r2SCAN gives CaO4Te (P2/c) a minimum optical phonon frequency ω_min at the Γ point (imaginary modes negative) of 93.37 cm^-1, an ε∞ (isotropic average) of 3.517 and a direction-averaged n(0) of 1.875.
WC gives Sc3Ru2Pt (Cmmm) (on the lattice of Sc3Ru2Ni) a N(E) within ~0.2 eV of EF of 0.419 states/eV per atom.
r2SCAN predicts that Hf2S4Se4SnZr (C2/m) (remark: doubtful: it includes the strain energy of another functional's geometry) has a Hf2ZrSnSe8–Hf2ZrSnS8 mixing energy (C2/m endmembers as reference) of 10.51 meV per atom.
HSE06 gives AuMg2GaO4 (I-42m) (on the lattice of AgMg2GaO4) a computed lowest direct band-gap energy E_dir of 1.892 eV.
TPSSh gives AlAs5Ga3In (Imm2) a computed band gap Eg of 1.1 eV.
r2SCAN predicts that Rb2TlCO3F (P21/m) (remark: doubtful: the cell and its end members may not have kept one structure) has a Tl3CO3F–Rb3CO3F mixing energy (P63/m endmembers as reference) of -16.58 meV per atom.
PBEsol gives AsLi2Mg2Sb (P4mm) (remark: without LO-TO splitting) a highest-frequency Γ mode without LO–TO splitting of 348 cm^-1.
optB88-vdW predicts that C3Si5 (I-42m) has a computed band gap Eg of 0.4 eV.
LDA predicts that GaIn3S3Te (Pm) (remark: doubtful: it relaxed to a cell whose proportions differ from the given one's by over 8%) has an atomic volume of 24 Å³/atom.
HSE06 predicts that GePdPt (P4/nmm) (fixed PdNiGe cell) has a N(E) within ~0.2 eV of EF of 0.119 states/eV per atom.
PBEsol gives H6SnSr (Fm-3m) an E_f of 0.1 eV/atom.
SevenNet-l3i5+D3(BJ) (machine-learned potential) predicts that InLuO6Zn3 (R3m) has a bulk elastic modulus of 137 GPa.